DFT results

| Crystal | Space group | System | Functional | Remark | Result |
|---|---|---|---|---|---|
| Ruddlesden-Popper form of Ca$_3$Zr$_2$O$_7$ | - | Cmc21, zero stress, ideal RP cell axes, a ≤ b | DFT (PBEsol) | - | lattice constant a 4.023 Å; lattice constant b 4.023 Å; lattice constant c 19.691 Å; volume per formula unit 159.29 Å³ |
| α-cristobalite SiO2(101) with 4.9 NH2 per nm² | - | band of the rock of CH3 bonded to C (mixed with the rock of CH2 bonded to C and N; the 4th highest in wavenumber of 4 such; 2 modes per cell) at the reacting site after the step N-H* + Hf(NEtMe)4 → N-Hf(NEtMe)3* + HNEtMe, 1.6 nm² cell | r²SCAN+rVV10 | one of several forms of this termination; the product may have lower forms | share of the named motion in the band 45 % |
| pristine Mo(110) | - | N atom (in H3N2; bonded to 2 H and N, and to Mo of the surface) of the adsorbed product of the step N2H4 → NHNH2* + H* (N2H4 dissociates at a bond to H), adsorption density 0.89 nm⁻² | r²SCAN+rVV10 | the product may have lower forms | bond length N-H 1.02 Å; bond length N-N 1.45 Å; bond length N-Mo (to the surface) 2.27 Å; height above the adsorbate-free surface's top heavy atom 2.1 Å |
| a bilayer of MoSSe (Se-Mo-S from the bottom) on MoSSe (S-Mo-Se from the bottom) midway between AbA BcB and AbA CaC stacking | - | sites lettered from the bottom, anions in capitals, doped by two symmetric gates, carriers at 300 K, atoms held fixed | rev-vdW-DF2 with spin-orbit coupling | not checked against measurements | electronic free energy relative to AbA BcB stacking with 3×10¹³ electrons per cm² 15.04 meV per unit cell |
| CH$_2$CHCCH* dissociation to CHCHCCH* + H* on the CoSi$_2$(110) surface exposing both Co and Si | - | - | RPBE//rev-vdW-DF2 | - | activation barrier from the adsorbed reactant 0.73 eV; energy of the transition state relative to the gas-phase reactant -0.99 eV |
| formation of the F⁺ fragment ion from gaseous IrF$_2$Cl$_2$⁺ by neutral loss of IrFCl$_2$ | - | - | ωB97M-V//ωB97X-D3(BJ) | not checked against measurements; a ground state's spin is unsure | dissociation energy at 0 K 9.97 eV |
| gas-phase reaction Ir(EtCp)(cod) → Ir(EtCp) + cod | - | cod: 1,5-cyclooctadiene | ωB97M(2)//PBE0-D3(BJ) | not checked against measurements | bond dissociation enthalpy at 298 K 534.1 kJ/mol |
| gas-phase reaction Ru(C2H5)Cp(CO) + SiH3OH → RuH(OSiH3)(C2H5)Cp(CO) | - | second reactant: a molecular model of a lone silanol, in its smallest model; surface modeled: silica | ωB97X-D3(BJ) | a species has a lower, rearranged form | H-O distance (broken bond, in the product) 2.31 Å; H-O Mayer bond order (broken bond, in the product) 0.00; Ru-H distance (new bond in the product) 1.58 Å; Ru-H Mayer bond order (new bond in the product) 0.76; Ru-O distance (new bond in the product) 2.05 Å; Ru-O Mayer bond order (new bond in the product) 0.63 |
| Si(nPr)Cl3 adsorbed on TiN(111), with a full layer of NH in the places of the next N | - | coverage 1.08 × 10¹⁴ cm⁻², molecular state | r²SCAN+rVV10 | not checked against measurements; an idealized termination | adsorption energy (negative if bound) -0.64 eV |
| WCl$_3$/W(110) | - | - | detailed balance with unit sticking on RPBE//rev-vdW-DF2 | the same calculation in rev-vdW-DF2 missed its lab check on binding energies; some starts fell apart, so it may be short-lived | log10 of the desorption rate constant in s⁻¹ (200 °C) -25.8; log10 of the desorption rate constant in s⁻¹ (300 °C) -18.1; log10 of the desorption rate constant in s⁻¹ (400 °C) -12.8 |
| bare Mo(110) versus amorphous SiO2 with 4.1 OH per nm² | - | initial uptake of MoCl5 after the inhibitor 2,2,6,6-tetramethyl-3,5-heptanedione (enol) (100 Pa; a full layer wherever it stays), precursor at 10 Pa | transition-state theory on r²SCAN+rVV10 (no better than guessing on published processes) | this method missed its lab check on sticking probabilities; first steps on ideal surfaces, not a film's selectivity; one patch of a glass that a learned potential made; the slab has a lower form; this approach missed its lab check on selectivity; uptake on Mo(110) may be too high; uptake on SiO2 may be too low | log10 of the uptake rate on Mo(110) over that on SiO2 (250 °C) 9.4; log10 of the uptake rate on Mo(110) over that on SiO2 (400 °C) 8.6; log10 of the uptake rate on Mo(110) over that on SiO2 (550 °C) 8.0 |
| amorphous In-Zn oxide (In:Zn = 1:3) | - | O atom (of those within 4 Å) whose 1s level changes most at an O vacancy (charge +2) | r²SCAN with a full core hole | such values missed their lab check; a learned potential made the glass; some sites include a lasting rearrangement of the glass | shift of the onset of the O K-edge absorption (relative to the same atom without the defect, mean over the 4 sites where it's bonded to 2 In and 2 Zn) -0.18 eV; shift of the onset of the O K-edge absorption (relative to the same atom without the defect, mean over the 6 sites where it's bonded to 1 In and 3 Zn) 0.12 eV; shift of the onset of the O K-edge absorption (relative to the same atom without the defect, mean over the 3 sites where it's bonded to 4 Zn) -0.47 eV; shift of the centroid of the O K-edge absorption (relative to the same atom without the defect, mean over 16 sites) -0.05 eV; shift of the centroid of the O K-edge absorption (relative to the same atom without the defect, lowest of 16 sites) -0.39 eV; shift of the centroid of the O K-edge absorption (relative to the same atom without the defect, highest of 16 sites) 0.33 eV |
| SiHCl$_3$/Cu(111) | - | - | rev-vdW-DF2 | this method missed its lab check on binding energies | harmonic free energy of adsorption at 10 Pa (200 °C) 0.82 eV; harmonic free energy of adsorption at 10 Pa (300 °C) 1.05 eV; harmonic free energy of adsorption at 10 Pa (400 °C) 1.28 eV |
| beta-gallium sesquioxide | C2/m | Cr incorporated on the Ga sublattice, ground-state configuration in each charge state | DFT (r2SCAN) | not checked against measurements | transition level above valence band (+1/0) 0.80 eV; pressure coefficient of the transition level's height above the valence band (+1/0) 14 meV/GPa; pressure coefficient of the transition level's depth below the conduction band (+1/0) 31 meV/GPa |
| Cl-capped silicon (100)-(2×1) surface, one Cl on each atom of the dimers | - | reaction BCl3 → BCl2* + Cl* (opening one of the surface's Si-Si bonds), supercell area of 1.18 nm² | r²SCAN+rVV10 | - | B-Si distance at the transition state (a bond that the reaction forms) 2.18 Å; Cl-Si distance at the transition state (a bond that the reaction forms) 2.79 Å; B-Cl distance at the transition state (a bond that the reaction breaks) 1.84 Å; Si-Si distance at the transition state (a bond that the reaction breaks) 2.96 Å; lower bound on the transition state's imaginary frequency 115 cm-1; zero-point correction to the transition-state energy (relative to the separated reactants) -0.01 eV |
| Al(110) substrate with a pseudomorphic Nb coating | - | 2-layer film | r²SCAN+rVV10 | - | work function 3.80 eV; shortest distance from the first layer to substrate Al 2.81 Å; magnitude of the top layer's Hirshfeld spin moment per atom 0.59 μB; top layer's d-band centre relative to the Fermi level 0.70 eV |